| Compound | Space group | System | Functional | Result | measured |
|---|---|---|---|---|---|
| PdPb2 | No. 140 | - | AM05 | cell length a 6.888 angstrom; length of lattice vector c 5.804 angstrom | a = 6.849, c = 5.833 Å (CuAl2 type, X-ray diffraction) |
| β-iron disilicide | - | - | rVV10 | E_form -0.32 eV/atom | formation enthalpy -81.9 kJ/mol |
| Ag2PdO2 | No. 71 | - | revTPSS | E_form -0.16 eV/atom | - |
| Pb2O3 | P21/c | on the r2SCAN structure | G₀W₀@PBE | computed E_g 2.00 eV | - |